Computed values

r²SCAN+U gives KO$_2$Y in R$\bar{3}$m a cell volume per atom of 16 Å³ per atom.
HSEsol gives Al$_3$C$_4$LaSi in Cm a theoretical energy band gap of 0.9 eV.
strained cells' stresses (r²SCAN+rVV10) predicts that Ba2PI in R-3m (temperature: 300, bands: hse06, carriers: holes, doping: 19) has a longitudinal modulus C$_L$ as entered in AMSET of 52 GPa.
DFT-r2SCAN predicts that CuGaHgS$_3$SeZn in P1 has a total magnetic moment per atom of 0.0 μ_B/atom.